* alpha-quartz SiO2 (P3221), C on Si's site next to interstitial K, charge 0, C1 symmetry, local vibrational mode: the 3rd highest of 3, in a phonon gap: r²SCAN (remark: its lab check passed, but had no case like this; may lie within the host's longitudinal optical band) Δω<sub>harm</sub> (¹²C→¹³C at defect C) -4.3 cm^-1